Simulation summary

monoclinic β polymorph of Ga2O3 (C2/m) with Ga-site P doping (site fraction 4.17%, dopant density 1.6×10²¹/cm³), ordered neutral dopants, site CN = 4 (O neighbors), undoped-host lattice (r2SCAN), site sym. m, w/o SOC by LAK on r²SCAN geometries (remark: not checked against measurements; another form is close in energy, and other methods may prefer it) -> theoretical mean energy of the P s level in the gap (above the valence band edge) 2.50 eV, theoretical bottom of the P s level in the gap (above the valence band edge) 2.29 eV, theoretical top of the P s level in the gap (above the valence band edge) 2.56 eV, filling of the P s level in the gap 100 %, share on P of the P s level in the gap 33 %